Calculated properties

ilmenite-type TaLiO₃ by r2SCAN shifted to the HSE06 gap → onset of direct absorption at 1 per μm 6.20 eV, theoretical onset above band gap 0.10 eV, onset of direct absorption at 10 per μm 6.32 eV, direct absorption at 589 nm 0.00 per μm, efficiency of an ideal solar cell 0.5 μm thick by direct absorption 0.0 %
monoclinic sodium cerium cadmium oxide Na₂CeCdO₄ (P2/m) by r2SCAN shifted to the HSE06 gap → onset of direct absorption at 1 per μm 3.96 eV, theoretical onset above band gap 0.09 eV, onset of direct absorption at 10 per μm 4.24 eV, direct absorption at 589 nm 0.00 per μm, efficiency of an ideal solar cell 0.5 μm thick by direct absorption 0.1 %
orthorhombic PaBr₂Cl₂ (Cmmm) by r2SCAN+rVV10 shifted to the HSE06 gap → onset of direct absorption at 1 per μm 2.95 eV, theoretical onset above band gap 0.18 eV, onset of direct absorption at 10 per μm 3.35 eV, direct absorption at 589 nm 0.00 per μm, efficiency of an ideal solar cell 0.5 μm thick by direct absorption 4.8 %
C4H6ClN3O5 (Pca21) by r2SCAN+rVV10 shifted to the HSE06 gap → onset of direct absorption at 1 per μm 4.75 eV, theoretical onset above band gap 0.00 eV, onset of direct absorption at 10 per μm 4.79 eV, direct absorption at 589 nm 0.00 per μm, efficiency of an ideal solar cell 0.5 μm thick by direct absorption 0.0 %
trigonal barium lanthanum molybdenum oxide Ba₃La₂MoO₉ (P3̄m1) by r2SCAN shifted to the HSE06 gap → onset of direct absorption at 1 per μm 3.58 eV, theoretical onset above band gap 0.18 eV, onset of direct absorption at 10 per μm 4.62 eV, direct absorption at 589 nm 0.00 per μm, efficiency of an ideal solar cell 0.5 μm thick by direct absorption 0.9 %
tetragonal rubidium lithium magnesium sulfide RbLiMgS₂ (I4̄m2) by r2SCAN shifted to the HSE06 gap → onset of direct absorption at 1 per μm 4.44 eV, theoretical onset above band gap 0.21 eV, onset of direct absorption at 10 per μm 5.35 eV, direct absorption at 589 nm 0.00 per μm, efficiency of an ideal solar cell 0.5 μm thick by direct absorption 0.0 %
CaCuCo2F8 (Cmmm) by r2SCAN+U shifted to the HSE06 gap → onset of direct absorption at 1 per μm 3.74 eV, theoretical onset above band gap 0.43 eV, onset of direct absorption at 10 per μm 4.82 eV, direct absorption at 589 nm 0.00 per μm, efficiency of an ideal solar cell 0.5 μm thick by direct absorption 0.5 %
RbKWS4 (P21/m) by r2SCAN+rVV10 shifted to the HSE06 gap → onset of direct absorption at 1 per μm 2.88 eV, theoretical onset above band gap 0.06 eV, onset of direct absorption at 10 per μm 3.15 eV, direct absorption at 589 nm 0.00 per μm, efficiency of an ideal solar cell 0.5 μm thick by direct absorption 5.9 %
monoclinic nickel gallium vanadium oxide NiGa₂VO₆ (C2/c) by r2SCAN+U shifted to the HSE06 gap → onset of direct absorption at 1 per μm 3.20 eV, theoretical onset above band gap 0.05 eV, onset of direct absorption at 10 per μm 3.92 eV, direct absorption at 589 nm 0.00 per μm, efficiency of an ideal solar cell 0.5 μm thick by direct absorption 2.4 %
triclinic C₁₈H₁₇ClO₂S (P1̄) by r2SCAN+rVV10 shifted to the HSE06 gap → onset of direct absorption at 1 per μm 4.09 eV, theoretical onset above band gap 0.03 eV, onset of direct absorption at 10 per μm 4.36 eV, direct absorption at 589 nm 0.00 per μm, efficiency of an ideal solar cell 0.5 μm thick by direct absorption 0.0 %
triclinic C₂₄H₁₀F₁₀Hg (P1̄) by r2SCAN+rVV10 shifted to the HSE06 gap → onset of direct absorption at 1 per μm 4.22 eV, theoretical onset above band gap 0.04 eV, onset of direct absorption at 10 per μm 4.22 eV, direct absorption at 589 nm 0.00 per μm, efficiency of an ideal solar cell 0.5 μm thick by direct absorption 0.0 %
monoclinic manganese gallium fluoride MnGa₂F₆ (C2/c) by r2SCAN+U shifted to the HSE06 gap → onset of direct absorption at 1 per μm 5.50 eV, theoretical onset above band gap 0.12 eV, onset of direct absorption at 10 per μm 5.97 eV, direct absorption at 589 nm 0.00 per μm, efficiency of an ideal solar cell 0.5 μm thick by direct absorption 0.0 %